Simulation summary

transition-state theory on HSE06-D3(BJ)//r²SCAN+rVV10 run on methylated amorphous SiO2 (a model of SiOCH), with 2.8 Si-CH3 and 1.4 OH per nm², reaction O-H* + SiH3(nBu) → O-SiH2(nBu)* + H2 (SiH3(nBu) = butylsilane), 1.45 nm² cell, gas at 10 Pa (remark: not checked against measurements; one patch of a glass that a learned potential made; the slab may have a lower form) finished: log10 of the first-order rate constant for desorption of the gaseous product in s⁻¹ at 250 °C = 12.7